Simulation summary

Task: estimate the r2SCAN result for Mo at the Σ13 (31-40)[0001] symmetric tilt grain boundary in hcp Ru (on a Ru site at a distance of 2.2 Å from the grain boundary plane, 1 solute atom per 0.83 nm² of boundary) (remark: this method missed its lab check).
Answer: solute segregation energy, referenced to a substitutional site in bulk Ru (negative values favour segregation) -0.24 eV